DFT results

ScTaCo2Sb2 in Pmn21
functional: DFT-HSE06
calculated band-gap energy: 1.24 eV

GaCrMo2 in Ama2
functional: DFT-r2SCAN
calculated band-gap energy: 0.00 eV

MoOF in P3m1
functional: r²SCAN+U+rVV10
calculated band-gap energy: 3.15 eV

RuSrN3 in P2/m
functional: DFT-HSE06
calculated band-gap energy: 0.00 eV

Ba2ZnNbO6 in Fm-3m
functional: DFT-r2SCAN
calculated band-gap energy: 0.00 eV

PuHF4 in Cmcm
functional: r²SCAN+U
calculated band-gap energy: 1.66 eV

Zn2KCl5 in P21/m
functional: DFT-HSE06
calculated band-gap energy: 5.72 eV

InCu6O8Cl in Fm-3m
functional: DFT-r2SCAN
calculated band-gap energy: 0.00 eV